silica (C2/m, No. 12)
functional: hybrid DFT (HSE06)
length of lattice vector a: 12.86 angstrom
b: 2.665 angstrom
unit cell dimension c: 4.271 angstrom
mass density: 4.094 g/cc
average nearest-neighbor distance: 1.764 angstrom
conventional unit cell angle β: 92.30 degrees
observed: SiO2 (phase not stated): density = 2.65 g/cm³ (crystalline)

scandium iron ruthenium silicide (Sc₃Fe₂RuSi₃) (Amm2, No. 38), -3.6% biaxial strain in (001), no Poisson relaxation
functional: PBEsol+DMFT
theoretical band gap Eg: 0.0 eV

Ba₄PtNi intermetallic (C2/m, No. 12)
functional: BEEF-vdW
cell volume per atom: 46 Å^3/atom

Fe₆PtPd intermetallic (Fm3̄m, No. 225)
functional: WC
cell volume per atom: 12 Å^3/atom

Rh4AuMg3 (P4/mmm)
functional: BEEF-vdW
formation energy: -0.3 eV atom⁻¹

Sr₄PBiO (I4mm, No. 107)
functional: PBE0
theoretical band gap Eg: 2.4 eV

V₁₀NbW intermetallic (C2/m, No. 12), C2/m site ordering
functional: r²SCAN+SOC
density of states N(E) averaged over approximately EF ± 0.4 eV: 1.449 states/eV per atom

calcium tungsten indium oxide (Ca₂WInO₆) (Fm3̄m, No. 225)
functional: TM
cell volume per atom: 13 Å^3/atom

V₁₀Si₆C (P3̄1m, No. 162)
functional: DFT (PBEsol)
density of states N(E) averaged over approximately EF ± 0.4 eV: 0.697 states/eV per atom

Mo₃W₅ intermetallic (Im3̄m, No. 229)
functional: MACE-MPA-0 (machine-learned potential)
formation energy: 0.0 eV atom⁻¹

anti-K2NiF4-type K₄OBr₂
functional: DFT (r2SCAN)
conduction-band effective mass: 0.41 mₑ

hafnium niobium phosphide (HfNb₆P₄) (P6̄m2, No. 187)
functional: DFT (PBEsol)
density of states N(E) averaged over approximately EF ± 0.4 eV: 0.721 states/eV per atom

Ti₂NbMo₅ intermetallic (P4₂/mmc, No. 131)
functional: PET-OMAD-S (machine-learned potential)
isotropic aggregate VS: 2.272 km/s
Debye temperature ΘD from the average sound velocity: 306.6 K

Fe₅InAl₄ intermetallic (P4/mmm, No. 123)
functional: DFT-LDA
magnetic moment: 0.5 Bohr magnetons per atom

Hf₃SiO₈ (I4̄2m, No. 121)
functional: DFT (PBEsol)
cell volume per atom: 10 Å^3/atom

selenium hexafluoride (Im3̄m, No. 229), pressure: 6 GPa
functional: rev-vdW-DF2
cell volume per atom: 13 Å^3/atom

Si₇Ge₂Sn₅ (R3m, No. 160), -2.4% biaxial strain in (101̄0), no Poisson relaxation
functional: DFT (r2SCAN)
theoretical band gap Eg: 0.0 eV

indium bismuth telluride (In₂BiTe) (P4/mmm, No. 123), keeping the In₂BiSe lattice
functional: HISS
density of states N(E) averaged over approximately EF ± 0.2 eV: 0.261 states/eV per atom
Fermi velocity averaged over the Fermi surface: 12.30 10⁵ m/s

Fe5Pb (P4/mmm)
functional: AM05
magnetic moment: 2.2 Bohr magnetons per atom

strontium iridium boride (SrIr₂B₂) (Fddd, No. 70), (001) biaxial strain, ε = +1.5%
functional: DFT (PBEsol)
density of states N(E) averaged over approximately EF ± 0.2 eV: 0.188 states/eV per atom
strain energy: 5.308 meV/atom
direction-averaged in-plane stress σip (positive for tension): 3.681 GPa

Ti₄CN₃ (Cmmm, No. 65), uniaxial [010] strain of +1.6%
functional: GFN1-xTB (tight binding)
cell volume per atom: 9 Å^3/atom

molybdenum tungsten telluride (Mo₂WTe₆) (C2/m, No. 12)
functional: rev-vdW-DF2
formation energy: 0.0 eV atom⁻¹

barium strontium oxide (BaSr₃O₄) (Cmmm, No. 65)
functional: mBEEF
cell volume per atom: 18 Å^3/atom

cobalt indium antimonide (Co₆InSb) (P4/mmm, No. 123)
functional: SCAN+rVV10
density of states N(E) averaged over approximately EF ± 0.2 eV: 0.807 states/eV per atom
spin polarization near EF: -56.30 %
maximum atom-resolved spin moment: 1.792 μB

CrPt₁₂Zn₃ intermetallic (P4/mmm, No. 123), (001) biaxial strain, ε = -0.5%
functional: hybrid DFT (HSE06)
magnetic moment: 0.2 Bohr magnetons per atom

IrCu₂Al₄ intermetallic (Cmmm, No. 65), pressure: 6 GPa
functional: DFT (r2SCAN)
density of states N(E) averaged over approximately EF ± 0.2 eV: 0.221 states/eV per atom

SiN2 (Pa-3), -2.4% biaxial strain in the (001) plane
functional: mBJ
remark: doubtful
directional harmonic mean hole mass ⟨1/mh*⟩⁻¹: 0.727 mₑ

SrCaPtCuAl₄ (C2, No. 5), C2 site ordering
functional: PET-OMAD-S (machine-learned potential)
bulk modulus: 55 GPa

TaNb₂Se₆H₃ (Cc, No. 9)
functional: r²SCAN+D3(BJ)
cell volume per atom: 17 Å^3/atom

Ti₅W₃C₂N₂ (C2, No. 5)
functional: PET-OMat-S (machine-learned potential)
formation energy: -0.7 eV atom⁻¹

Zr₆AuSn intermetallic (Pm3̄, No. 200)
functional: DFT (r2SCAN)
density of states N(E) averaged over approximately EF ± 0.2 eV: 0.628 states/eV per atom
G_VRH: 64.57 GPa
VRH-averaged elastic modulus E: 163.1 GPa
elastic modulus C11: 227.3 GPa
elastic modulus C12: 58.19 GPa
elastic modulus C44: 53.84 GPa

TiGeO₄ (I4̄, No. 82), (001) biaxial strain, ε = +1.5%
functional: rigid-ion Morse (force field)
remark: doubtful
strain energy: 2.268 meV/atom
direction-averaged in-plane stress σip (positive for tension): 1.086 GPa